When NaPuMoO4(SeO4) in I-4 is calculated with r²SCAN, the Pu local moment is 4.43 Bohr magnetons.
We ran r²SCAN+rVV10 on C2H6MnO6P2 in P-1 and found that its depth of the opposite-spin VBM below the overall VBM is 2.42 eV and its E_CBM(opposite spin) − E_CBM is 0.10 eV.